[r²SCAN+rVV10] gaseous (di-sec-butylamino)silane (SiH3(NsBu2)), C atom (bonded to 3 H and C; C-C 1.52 Å; one of 2 alike), isolated molecule: bond distance R(C–H) = 1.09 Å
[ωB97M-V//ωB97X-D3(BJ)] reaction ZnClBr(g) + e⁻ → ZnBr⁺(g) + Cl(g) + 2e⁻ (remark: not checked against measurements): Eth (thermochemical, 0 K) = 13.02 eV
[transition-state theory on r²SCAN+rVV10] bare W(110), reaction [C4H9N]H* + HfCl4 → [C4H9N]HfCl3* + HCl at a full inhibitor layer of butylamine (bound by BuNH2 → C4H10N* + ½ H2; 6.1 per nm²), 1.48 nm² cell, gas at 10 Pa (remark: not checked against measurements; from a constrained structure, not a true saddle; with estimated vibrations): log10(A / s⁻¹) for the reaction from the adsorbed state at 250 °C = 11.8, log10(k/s⁻¹) from the adsorbed state at 250 °C = -29.1
[HISS] wurtzite GaN in P63mc, B on Ga's site next to a vacancy of Ga, net spin 3 μB at charge 0 and 2 μB at charge -1, in a metastable form at charge -1 (remark: the spin is unsure; such values missed their lab check): Franck–Condon energy EFC in final charge state 0, from the ground-state geometry of initial charge state -1 = 0.69 eV, HR factor, q = 0, starting at the q = -1 geometry = 16, effective phonon energy ħΩ in charge state 0, along the 0/-1 configuration coordinate = 37 meV, Franck–Condon energy EFC in final charge state -1, from the ground-state geometry of initial charge state 0 = 0.72 eV, HR factor, q = -1, starting at the q = 0 geometry = 16, effective phonon energy ħΩ in charge state -1, along the 0/-1 configuration coordinate = 40 meV
[r2SCAN] LiC6 in P6/mmm (remark: not checked against measurements): Li p-orbital share of the PDOS at EF = 1 %, C p-orbital share of the PDOS at EF = 99 %
[RPBE//rev-vdW-DF2] the reaction Al(iPr-amd)(CH3)2* → Al(iPr-amd)(CH3)* + CH3* on Al/Co-terminated CoAl(110), iPr-amd: N,N'-diisopropylacetamidinate (remark: the reactant is unbound in this method, so this means little): energy barrier for the surface reaction from the adsorbed initial state = 0.11 eV
[r²SCAN+rVV10] a-HfAl2O5, reaction Hf-O + H2O → Hf-OH + H-O of one molecule with one Hf-O bond, at one 3.89 Å bond picked for a low transition state and for a low product, with the attacked Hf bonded to 6 O, and the leaving O to 1 Al and 2 Hf at angles of 64°, 67° and 134° to the bond (remark: this method missed its lab check on reaction energies; a learned potential made the glass; other bonds change too; the search is unsure in glasses with a metal; the molecule falls apart with next to no barrier; the attacked bond doesn't fully break; counted from a lower form of the glass): energy of the product minus that of the free molecule plus the empty glass = -1.50 eV
[B2GP-PLYP-D3(BJ)//ωB97X-D3(BJ)] the gas-phase ion-pair formation e⁻ + LaBr3 → LaBr2⁺ + Br⁻ + e⁻ (remark: not checked against measurements): Eth (thermochemical, 0 K) = 7.34 eV
[ωB97M-V//ωB97X-D3(BJ)] CF3⁺ + CHF2CF2 + 2e⁻ fragmentation channel of gas-phase CF3CF2CHF2 under electron impact, parent molecule: 1,1,1,2,2,3,3-heptafluoropropane: Eth (thermochemical, 0 K) = 12.97 eV
[r²SCAN ΔSCF on r²SCAN+rVV10 geometries] bare Si0.5Ge0.5(100), with buckled dimers (p(2×2)), I atom (bonded to Si of the surface) of reacted SiH2I2 (split into H2ISi (on Ge and Si) and I (on Si)), coverage 0.82 per nm² (remark: its lab check passed, but had no case like this; one random arrangement of the alloy; other products may be lower): binding energy Eb of the iodine 3d5/2 level with respect to the vacuum level of the surface without adsorbates (calibrated to one measured line) = 624.55 eV
[r²SCAN+rVV10] SiMe3Cl adsorbed on bare β-Mo2N(001), coverage 0.69 per nm², intact (remark: the surface is metastable, as it has a lower form; at best metastable, as a reacted form is lower in r2SCAN+rVV10): q_ads (Bader, net) = -0.05 e, adsorption-induced work function change = -0.77 eV
[transition-state theory on optB88-vdW//r²SCAN+rVV10] hydroxylated monoclinic ZrO2(-111), with 4.5 bridging OH per nm², reaction O-H* + MoCl5 → O-MoCl4* + HCl at a full inhibitor layer of trimethoxy(propyl)silane (bound by Si(nPr)(OMe)3 + H* → SiC5H13O2* + CH4O; 2.3 per nm²), 1.33 nm² cell, gas at 10 Pa (remark: not checked against measurements; a higher saddle may lie on the way; from a constrained structure, not a true saddle; with estimated vibrations): log10(k/s⁻¹) from the adsorbed state at 400 °C = -9.0
[r2SCAN] polar Pca2₁ HfO2 containing Dy on 18.8% of cation sites together with compensating O-site vacancies on 4.69% of O sites, fully relaxed, single Hf26Dy6O61 SQS (remark: not checked against measurements; the polar phase is strongly distorted): mean high-frequency relative permittivity = 4.55
[PBE0-D3(BJ)//ωB97X-D3(BJ)] dissociative electron capture by gaseous ZrHCl3 to give ZrCl3⁻ and atomic hydrogen (remark: not checked against measurements; a ground state's spin is unsure): Eth (thermochemical, 0 K) = 1.51 eV
[PBEsol] diamond cubic Si in Fd-3m, Pt_i defect, uncharged (remark: from a small supercell, whose images affect the defect strongly; rough, as it relaxed to another structure than r2SCAN's; that move may be an artifact of one k-point; rough, as its distortion may be an artifact of one k-point): nearest-neighbor Pt–Si distance = 2.38 Å, 2nd to 3rd shortest Pt–Si interatomic distance = 2.40 Å, d(Pt–Si) for the 4th–6th nearest Si atoms = 2.44 Å, 7th shortest Pt–Si interatomic distance = 3.03 Å
[PBEsol on HSE06 geometries] Si2N2O in Cmc21, vacancy of N next to a vacancy of Si, charge 0, spin 1/2, about C1 symmetry, nucleus: O with 2 Si at 1.66 Å, 3.0 Å from the atom with the most spin: ¹⁷O isotropic hyperfine coupling constant = -7.20 MHz, anisotropic part b of the ¹⁷O hyperfine interaction (A∥ = a_iso + 2b) = -2.33 MHz, CQ(¹⁷O) = -5.26 MHz, net unpaired spin inside the atomic Voronoi polyhedron = 0.015 electrons
[PBEsol on r²SCAN geometries] cubic TaC in Fm-3m, Si impurity, element-rich limits at μi = μi(pure element) or where a vacancy formation energy reaches zero, other compounds neglected (remark: the same calculation in r2SCAN missed its lab check; this route is in doubt): equilibrium activation energy Q for diffusion via Ta vacancies in the Ta-rich limit, measured from its lowest-energy site = 7.86 eV, equilibrium activation energy Q for diffusion via Ta vacancies in the C-rich limit, measured from its lowest-energy site = 7.43 eV
[HSE06 (partly with r²SCAN force constants) + T-matrix] zinc-blende BP in F-43m, Ta_B defect, q = +2, Ta displaced from the lattice site after relaxation (remark: not checked against measurements; from a small supercell, whose images affect the defect strongly): phonon frequency at the scattering resonance = 3.1 THz
[PBEsol ΔSCF on r²SCAN+rVV10 geometries] clean (0001) surface of cobalt, O atom (bonded to 3 Co of the surface) of adsorbed atomic O, surface coverage 1.19 nm⁻² (remark: not checked against measurements): O 1s CLS relative to O coordinated to 2 H in an isolated H2O molecule, with the pre-adsorption surface work function added = -5.03 eV
[r2SCAN] a-InGaZnO (In:Ga:Zn = 2:1:2), In atom (bonded to 5 O; 3.86 Å from the defect) at interstitial H (charge +1; as a hydroxyl; nearest metals Ga at 2.3 Å, Ga at 2.3 Å, Zn at 2.7 Å, In at 2.8 Å and Zn at 3.0 Å) (remark: such values missed their lab check, which had only other elements; a learned potential made the glass; the sign means little, as η is near 1): C_Q (e²qQ/h) of ¹¹⁵In = -198 MHz, EFG asymmetry parameter η = 0.93
[r2SCAN] In_Hf defect near the interface between amorphous HfO2 and the amorphous InGaZn4O7 beneath it, d = 0.7 Å from interface 1 into a-HfO2, local coordination 5 × O (remark: one site in one model; shallow levels aren't counted): q(EF = E_VBM), a-InGaZn4O7 = 1 e, stable charge q with the Fermi energy at the amorphous InGaZn4O7 conduction-band edge = -1 e
[CCSD(T)//PBE0-D3(BJ)] gas-phase reaction [NbMe5]2 → 2 NbMe5 (remark: not checked against measurements; the dimer is a loose pair): dissociation enthalpy at 298 K = 15.1 kJ/mol
[r²SCAN+rVV10] amorphous SiO2 with 4.1 OH per nm², W(CO)6 adsorbed on a full inhibitor layer of (dimethylamino)trimethylsilane (bound by SiMe3(NMe2) + H* → SiC3H9* + C2H7N; 2.8 per nm²), less one molecule per cell,, 1.45 nm² cell (remark: one patch of a glass that a learned potential made; the slab has a lower form): nearest-neighbour distance from the molecule's C to inhibitor H = 2.67 Å, vertical position of the precursor's W atom relative to the topmost non-hydrogen atom of the unperturbed layer, positive above = 1.0 Å, Bader net charge of the adsorbate = -0.03 e
[PBEsol] ZrO2 (Pca2₁) doped with Ti at 25% of the cation sublattice, σ = 0, Zr24Ti8O64 SQS (one configuration), monodomain, direction 1 = longest axis, direction 3 = +P defined from the fluorite structure (remark: not checked against measurements; functionals disagree widely): piezoelectric coefficient e33 = -2.66 C/m²
[CCSD(T)//ωB97X-D3(BJ)] the gas-phase ion-pair formation e⁻ + GeCl2(OH2) → GeCl(OH2)⁺ + Cl⁻ + e⁻ (remark: not checked against measurements): Eth (thermochemical, 0 K) = 7.06 eV
[B2GP-PLYP-D3(BJ)//ωB97X-D3(BJ)] gas-phase dissociative ionization e⁻ + ZrCpF → ZrCp + F⁺ + 2 e⁻ (remark: not checked against measurements; a ground state's spin is unsure): Eth (thermochemical, 0 K) = 24.41 eV
[a collision-limit estimate on CCSD(T)//PBE0-D3(BJ)] gas-phase reaction ZrCl3(NSi2H6) → ZrCl3 + NSi2H6, NSi2H6: disilylamido (remark: not checked against measurements): log10 of the upper limit to the high-pressure-limit rate constant (s⁻¹) at 200 °C = -31.0, log10 of the upper limit to the high-pressure-limit rate constant (s⁻¹) at 300 °C = -22.2, log10 of the upper limit to the high-pressure-limit rate constant (s⁻¹) at 400 °C = -16.0
[RPBE] (112)[1-10] symmetric tilt grain boundary in θ-CuAl2 (remark: not checked against measurements; a lower structure may exist; sensitive to the k-points): grain boundary formation energy = 0.219 J m-2
[B2GP-PLYP-D3(BJ)//ωB97X-D3(BJ)] ionizing electron–AlCl(NiPr2) collision in the gas phase that yields the AlCl cation, a neutral NiPr2 fragment and 2 free electrons (remark: not checked against measurements): Eth (thermochemical, 0 K) = 11.04 eV
[HSE06 on r²SCAN geometries] a-InGaZnO (In:Ga:Zn = 3:1:1), O atom (bonded to 3 In and 1 Zn; 3.06 Å from the defect) at interstitial H (charge -1; as H on metal; nearest metals Zn at 1.6 Å, Zn at 1.7 Å, In at 2.6 Å, In at 2.7 Å and In at 3.5 Å) (remark: such values missed their lab check; a learned potential made the glass; usually not the lowest form at this charge; includes a lasting rearrangement of the glass): NQCC C_Q for ¹⁷O = -0.57 MHz
[PBEsol] hexagonal Ru in P63/mmc, Ru-site Mn at an ⟨a⟩ edge dislocation of the prismatic slip system, b = 1/3⟨11-20⟩, ξ ∥ [0001], gliding on (1-100), periodic images of the defect 8.5 Å apart along the line: Mn nearest-neighbour distance at the dislocation core = 2.47 Å, Loewdin partial charge of the manganese atom at the dislocation core = 0.34 e, distance of the lowest-energy site from the dislocation core centre = 1.6 Å, excess Voronoi cell volume at its preferred segregation site in the solute-free core = -4.3 %
[DD-PBE0] interstitial hydrogen in amorphous indium gallium oxide (In:Ga = 2:1), sample mean, EF at the conduction-band edge, referenced to ½H2 (remark: a learned potential made the glass; not checked against measurements): ΔEf of the most stable configuration among the sites, q = +1 = -0.97 eV, formation energy at the most stable site in charge state -1 (hydride only at charge -1) = 0.59 eV